First-principles data

r²SCAN predicts that Lu₂Ti₂O₇ [No. 12] (at 300 K) has a frequency below which heat is carried (50%) of 53 cm-1 and a frequency below which heat is carried (90%) of 165 cm-1.
r²SCAN predicts that ordered Sr₀.₅Ca₀.₅F [No. 166] (at 300 K) has a frequency below which heat is carried (50%) of 55 cm-1 and a frequency below which heat is carried (90%) of 134 cm-1.
r²SCAN predicts that Cu₂MnAlSe₄ [No. 82] (at 300 K) has a frequency below which heat is carried (50%) of 35 cm-1 and a frequency below which heat is carried (90%) of 79 cm-1.
r²SCAN predicts that calcite-type GaBO₃ [No. 167] (at 300 K) has a frequency below which heat is carried (50%) of 123 cm-1 and a frequency below which heat is carried (90%) of 285 cm-1.